Formula  Symmetry  System  Theory  Remark  Change in fault energy per 1% of sites, estimated for a dilute random solid solution [mJ/m²]
Rh  Fm-3m  Sn on Rh's site at the coherent twin boundary on (111)  r²SCAN  this method missed its lab check  -3.7
elemental ruthenium (Ru)  No. 194  Sn substituting for Ru at the I2 intrinsic stacking fault on (0001)  r²SCAN  this method missed its lab check; the reference site may not be converged  -43.6
copper (Cu)  No. 225  Cu-site Ga at the (111) ESF  r²SCAN  this method missed its lab check  -5.9
aluminium (Al)  No. 225  substitutional Li on the Al site at the (111) intrinsic stacking fault  r²SCAN (VASP)  this method missed its lab check  -1.0